DFT results

Q: What does LAK on r2SCAN geometries give for an O atom (bonded to 2 In, 1 Ga and 1 Zn; 2.73 Å from the defect) at an O vacancy with one H 3.6 Å away (charge -1; as H on metal; the missing O was bonded to 2 In and 1 Zn; the metals nearest to the vacant site are In at 1.6 Å, In at 2.1 Å, In at 2.2 Å, Zn at 2.6 Å and Zn at 3.1 Å) in amorphous In-Ga-Zn oxide (In:Ga:Zn = 3:1:1) (remark: such values missed their lab check; a learned potential made the glass; it may ionize in a larger cell; metals trap two of the electrons, and in HSE06 such forms are almost never as stable as charge +1)?
A: The ¹⁷O quadrupole coupling constant (C_Q) is -1.98 MHz.

Q: What does r2SCAN give for W on Al's site in wurtzite AlN [P63mc] (net spin 0 μB at charge +3 and 1 μB at charge +2) (remark: such values missed their lab check)?
A: The photoluminescence linewidth at 0 K for recombination of a conduction-band electron with the defect in charge state +3 is 0.51 eV.

Task: estimate the r2SCAN result for an O atom (bonded to 2 Ga and 1 Zn; to 2 Ga and 2 Zn without the defect; 2.79 Å from the defect) at an O vacancy holding two H (charge 0; as two H on metals; the missing O was bonded to 2 Ga and 1 Zn; nearest metals Ga at 1.8 Å, Zn at 2.0 Å, Ga at 2.8 Å, Zn at 3.2 Å and Zn at 3.3 Å) in amorphous Ga-Zn oxide (Ga:Zn = 1:5) (remark: not checked against measurements; a learned potential made the glass; includes a lasting rearrangement of the glass; with the core hole its sign may differ).
Answer: initial-state chemical shift of the O 1s binding energy from its mean in the defect-free film 0.61 eV and O 1s BE shift (initial state only, same atom, defective minus pristine) 0.14 eV

Task: estimate the PBEsol result for the band of the bend of OH bonded to two Al (the 4th highest in wavenumber of 4 such; one mode per cell) at the reacting site after the step O-H* + Si(nPr)Cl3 → O-Si(nPr)Cl2* + HCl on hydroxylated α-Al2O3(0001) with a bridging OH density of 15.3 nm⁻² (slab model with a cell area of 1.4 nm²) (remark: such values missed their lab check in r2SCAN+rVV10; the product may have lower forms; less sure, as it couples to atoms that were held).
Answer: vibrational frequency in the harmonic approximation 794 1/cm